Calculated properties

Crystal  Case  Functional  Remark  Result
reaction chd* → cyclo[CH2CHCHCHCHCH]* + H* on Ru(0001) precovered with 9.8 O per nm²  1.02 nm² cell, chd: 1,3-cyclohexadiene  harmonic transition-state theory on r²SCAN+rVV10//rev-vdW-DF2  the same calculation in rev-vdW-DF2 missed its lab check on clean surfaces' barriers; the layer rearranges into a higher form than its reference, and a lower one may exist  log10(k1/s⁻¹), forward step, T = 200 °C 12.7; log10(k1/s⁻¹), forward step, T = 300 °C 12.8; log10(k1/s⁻¹), forward step, T = 400 °C 12.9
the reaction MoCp2Cl* → MoCpCl* + (Cp)* on Mo(110)  -  harmonic transition-state theory on rev-vdW-DF2  this method missed its lab check on barriers; further bonds break past the saddle  log10(k1/s⁻¹), forward step, T = 200 °C 6.9; log10(k1/s⁻¹), forward step, T = 300 °C 8.1; log10(k1/s⁻¹), forward step, T = 400 °C 8.9; log10 of the reverse rate constant in s⁻¹ at 300 °C, per site at unit coverages 4.2